Task: estimate the r2SCAN result for the (112) surface of LaZn3Ge (space group I4mm) (remark: on the Ge side of (112), N next to La, H to Ge).
Answer: r2SCAN dissociative adsorption energy of NH<sub>3</sub> (adjacent fragments) -0.07 eV

Q: What does r2SCAN give for the (101) surface of scheelite-type PbWO4 (space group I41/a)?
A: The VBM depth below vacuum is 6.24 eV.

Q: What does r2SCAN give for a dilute Ti solute in TiTa<sub>24</sub>W<sub>7</sub> (space group Fmmm) (remark: with the Ti on Ta)?
A: The dopant solution energy is 0.16 eV, the enthalpy of solution of the dopant at saturation is 0.16 eV, the solute misfit volume ΔV is -1.2 Å^3 and the binding energy E<sub>bind</sub> between a dopant atom and a vacancy is 0.15 eV.

Q: What does RPBE give for the (10-11) surface of GdCo<sub>3</sub>B<sub>2</sub> (space group P6/mmm)?
A: The DFT (RPBE) adsorption energy for O* is -2.191 eV.